r2SCAN predicts that quaternary Heusler MnCoRhSn (F-43m) has a bulk elastic modulus of 168 GPa.

r2SCAN predicts that GdCoGa2 (Cmmm) has a bulk elastic modulus of 94 GPa.

r2SCAN predicts that Y4Fe3Ga16 (P4/mmm) has a bulk elastic modulus of 85 GPa.

r2SCAN gives Zr4AuGa3 (Pmm2) a bulk elastic modulus of 125 GPa.

r2SCAN gives dicalcium cuprate (Immm) a bulk elastic modulus of 125 GPa.

r2SCAN gives Ag5Cu2F12 (C2/m) a bulk elastic modulus of 68 GPa.

r2SCAN gives RuAl2 (I4/mmm) a bulk elastic modulus of 185 GPa.

r2SCAN+rVV10 predicts that CsTeSe3 (P21/c) has a bulk elastic modulus of 19 GPa.